* Al4As3Sb (space group Pmm2): LDA (remark: doubtful: it includes the strain energy of another functional's geometry) heat of formation -0.40 eV per atom
* AlB3N2P2 (space group P2_1/m): revPBE+D3 (remark: doubtful: it includes the strain energy of another functional's geometry) heat of formation -0.25 eV per atom
* Ga2Al3InP4As2 (space group Cm): PBE+D3(BJ) (remark: doubtful: it includes the strain energy of another functional's geometry) heat of formation -0.43 eV per atom
* NbWGe2Si2 (space group C2/m): r2SCAN+rVV10 (remark: doubtful: it includes the strain energy of another functional's geometry) heat of formation -0.23 eV per atom